Simulation summary

[RPBE//r2SCAN+rVV10] GaF3(s) in R-3c, etch reaction GaF3(s) + CO(g) → GaF3(CO)(g) (remark: only r2SCAN+rVV10 has a lab check's verdict): overall reaction energy per atom removed = 0.80 eV